{"formula": "a-Si₃N₄ slab carrying 4.3 F and 4.3 NH per nm² of surface", "case": "etch step (*N)2(*NH)SiF + HF(g) + H2O(g) → (*N)(*NH)SiF2 + *NH + H2O(g) (HF breaking the Si-N back bond (to *N), with H2O as the proton's relay), at the Si that starts bonded to F at 1.59, N at 1.69, N at 1.80 and N at 1.84 Å, whose 1.80 Å bond breaks, 1.16 nm² cell", "xc": "rev-vdW-DF2//r²SCAN+rVV10", "remark": "r2SCAN+rVV10 missed its lab check on barriers; a lower path may exist; its edge-sharing tetrahedra may be unusually reactive; one patch of a glass that a learned potential made; one site of one small amorphous model; the surface is metastable, as it has a lower form", "energy barrier from the adsorbed reactants to the transition state [eV]": 1.17, "relative TS energy (separated reactants = 0) [eV]": 0.01, "backward barrier from the surface-bound products [eV]": 0.58}
{"formula": "hydroxylated wurtzite ZnO(0001) with 5.6 bridging OH/nm²", "case": "reaction O-H* + Zn(acac)2 → O-Zn(acac)* + Hacac (first ligand exchange), 1.08 nm² cell", "xc": "RPBE//r²SCAN+rVV10", "remark": "r2SCAN+rVV10 missed its lab check on barriers; crowded by its periodic images; the polar slab has an unscreened field", "E_act, greatest rise from an energy minimum to a first-order saddle point [eV]": 0.87, "saddle-point energy relative to the separated reactants [eV]": 1.37, "reverse barrier (from the adsorbed state) [eV]": 0.31}
{"formula": "OH-covered amorphous SiO₂ (4.1 nm⁻²)", "case": "etch step (*O)2Si(OH)2 + HF(g) → (*O)SiF(OH)2 + *OH (HF breaking the Si-O back bond, with a neighbouring group of the surface as the proton's relay), at a site where one Si atom starts bonded to O at 1.60, O at 1.63, O at 1.64, O at 1.64 Å, 1.45 nm² cell", "xc": "r²SCAN+rVV10", "remark": "this method missed its lab check on barriers; one patch of a glass that a learned potential made; one site of one small amorphous model; the surface is metastable, as it has a lower form", "intrinsic activation energy (relative to the adsorbed reactant) [eV]": 2.16}
{"formula": "H-terminated Ge(100)-(2×1) with one H per dimer atom", "case": "reaction Ge-H* + SiCl4 → Ge-Cl* + SiHCl3 (ligand's swap with surface hydrogen), 1.28 nm² cell", "xc": "HSE06-D3(BJ)//r²SCAN+rVV10", "remark": "not checked against measurements", "activation barrier from the adsorbed state [eV]": 1.43, "saddle-point energy relative to the separated reactants [eV]": 0.93, "backward barrier from the adsorbed products [eV]": 1.35, "effective energy barrier including the desorption step (largest climb from any state to any later state) [eV]": 1.43}
{"formula": "otherwise H-passivated Si(110) surface", "case": "reaction I* + H* → HI(g) (recombinative desorption) at two top atoms that face each other across a trough (Si-I and Si-H), 1.25 nm² cell", "xc": "rev-vdW-DF2//r²SCAN+rVV10", "remark": "r2SCAN+rVV10 missed its lab check on barriers; no saddle was found", "barrier height [eV]": 3.11}
{"formula": "hydroxylated monoclinic HfO2(-111), with 2.3 terminal OH and 2.3 bridging OH per nm²", "case": "reaction O-H* + Si3H8 → O-SiH2(SiH3)* + SiH4 (first ligand exchange), 1.31 nm² cell", "xc": "r²SCAN+rVV10", "remark": "this method missed its lab check on barriers", "Ea (from the adsorbed state) [eV]": 0.91, "relative energy of the TS (separated reactants = 0) [eV]": 0.03, "backward activation energy from the adsorbed product complex [eV]": 1.89, "overall Ea (max. rise from any state to a later state, incl. desorption) [eV]": 0.91}
{"formula": "a-Al₂O₃ with 7.2 F/nm²", "case": "ligand transfer F* + GaCl3 → Cl* + GaFCl2, which hands Cl to a top Al atom (originally bonded to 2 O and 2 F), 1.11 nm² cell", "xc": "rev-vdW-DF2//r²SCAN+rVV10", "remark": "r2SCAN+rVV10 missed its lab check on barriers; a higher saddle may lie on the way; a lower path may exist; one patch of a glass that a learned potential made; the surface is metastable, as it has a lower form", "intrinsic activation energy (relative to the adsorbed reactant) [eV]": 0.99, "transition-state energy vs. reactants at infinite separation [eV]": -0.22, "backward barrier from the adsorbed product state [eV]": 0.00, "overall activation barrier including product desorption (maximum energy increase from any state to a subsequent one) [eV]": 1.80}
{"formula": "GaN(0001), with OH on three in four of the top Ga atoms and H2O on the rest", "case": "reaction O-H* + ZnEt2 → O-ZnEt* + C2H6 (first ligand exchange), 1.05 nm² cell", "xc": "ωB97M-V//r²SCAN+rVV10", "remark": "r2SCAN+rVV10 missed its lab check on barriers; a higher saddle may lie on the way; other bonds change too; the polar slab has an unscreened field; the saddle covers only a later part of the step", "Ea from the start of the path [eV]": 0.05, "saddle-point energy relative to the separated reactants [eV]": -2.49, "effective energy barrier including the desorption step (largest climb from any state to any later state) [eV]": 0.25}
{"formula": "hydroxylated anatase TiO₂(001) with 4.7 terminal OH/nm²", "case": "reaction O-H* + Ti(OMe)4 → O-Ti(OMe)3* + MeOH (first ligand exchange), 1.28 nm² cell", "xc": "rev-vdW-DF2//r²SCAN+rVV10", "remark": "r2SCAN+rVV10 missed its lab check on barriers; a higher saddle may lie on the way", "activation barrier from the adsorbed state [eV]": 0.67, "saddle-point energy relative to the separated reactants [eV]": -1.08, "backward barrier from the adsorbed products [eV]": 0.08, "effective energy barrier including the desorption step (largest climb from any state to any later state) [eV]": 0.88}